[PBE] face-centered cubic Co(1 1 0), thickness t = 16.2 Å: surface energy = 2.49 J/m2; vs measured: Co (Fm-3m): mean surface energy = 2.282 J/m² (high temperature, near melting point)
[SevenNet-l3i5+D3(BJ) (machine-learned potential)] orthorhombic ScBaO2I(1 0 0) in Cmcm, thickness t = 9.1 Å: surface energy = 1.11 J/m2
[PET-OMat-S (machine-learned potential)] orthorhombic Ni2Ge(0 0 1), thickness t = 14.5 Å: surface energy = 1.62 J/m2
[r2SCAN] orthorhombic LaSO(1 1 0) in Cmce, thickness t = 10.7 Å: surface energy = 0.97 J/m2
[PBEsol] rhombohedral Zn3S2Se(11-20) in R3m, thickness t = 7.7 Å: surface energy = 0.42 J/m2
[PBEsol] rhombohedral ordered PbS0.5Se0.5(11-20) in R-3m, thickness t = 4.2 Å: surface energy = 0.27 J/m2
[LDA] cubic ZrN(0 0 1), thickness t = 11.4 Å (remark: doubtful: it includes the strain energy of another functional's geometry): surface energy = 1.83 J/m2
[PBEsol] Heusler GaMnCo2(1 1 0) in Fm-3m, thickness t = 6.0 Å: surface energy = 2.46 J/m2
[PBEsol+D3(BJ)] α-quartz SiO2(0001) in P3_221, thickness t = 9.1 Å (remark: doubtful: it includes the strain energy of another functional's geometry): surface energy = 2.51 J/m2; vs measured: SiO2 (quartz, P3121): mean surface energy = 0.78 J/m² (powder)
[EAM (force field)] η2-CuAl(1 0 0), thickness t = 4.0 Å: surface energy = 1.20 J/m2
[r2SCAN] monoclinic PbAu2Na2Ge(0 1 0) in Cm, thickness t = 9.3 Å (remark: doubtful: it includes the strain energy of another functional's geometry): surface energy = 0.56 J/m2
[MACE-MPA-0 (machine-learned potential)] rhombohedral NbHfCN(11-20) in R3m, thickness t = 6.4 Å: surface energy = 2.55 J/m2
[PBE] monoclinic AlGaO3(0 0 1), thickness t = 11.1 Å (remark: doubtful: it includes the strain energy of another functional's geometry): surface energy = 1.31 J/m2
[PET-OMat-S (machine-learned potential)] Fe4Ni in I4/mmm, (001) surface, 14.2 Å film: surface energy = 2.56 J/m2
[vdW-DF-C09] Cu2ZrP2 in P-3m1, (0001) surface, 12.2 Å film (remark: doubtful: it includes the strain energy of another functional's geometry): surface energy = 1.18 J/m2
[RPBE] trigonal Ta2HfO6(10-10) in P-3m1, thickness t = 9.4 Å (remark: doubtful: it includes the strain energy of another functional's geometry): surface energy = 0.47 J/m2
[PBEsol] PbSnSTe in R3m, (11-20) surface, 8.6 Å film: surface energy = 0.30 J/m2
[revPBE] SiC in R3m, (11-20) surface, 4.6 Å film (remark: doubtful: it includes the strain energy of another functional's geometry): surface energy = 2.67 J/m2; vs measured: SiC (phase not stated): mean surface energy = 2.8 J/m² (ceramic)
[LDA] tetragonal NbTiN2(0 0 1) in I4_1/amd, thickness t = 4.3 Å (remark: doubtful: it includes the strain energy of another functional's geometry): surface energy = 1.82 J/m2
[MACE-MPA-0 (machine-learned potential)] orthorhombic NiCoGeSi(0 1 0) in Pmc2_1, thickness t = 17.3 Å: surface energy = 2.06 J/m2
[SevenNet-l3i5 (machine-learned potential)] orthorhombic PtSi(0 0 1), thickness t = 8.9 Å: surface energy = 1.27 J/m2
[r2SCAN+rVV10] cubic AcH2(1 1 1) in Fm-3m, thickness t = 16.9 Å (remark: doubtful: it includes the strain energy of another functional's geometry): surface energy = 0.75 J/m2
[PBEsol] orthorhombic ordered GaSe0.5S0.5(1 0 0) in Pmn2_1, thickness t = 5.6 Å: surface energy = 0.68 J/m2
[PET-OMAD-S (machine-learned potential)] rhombohedral AlBN2(11-20) in R3m, thickness t = 7.2 Å: surface energy = 1.35 J/m2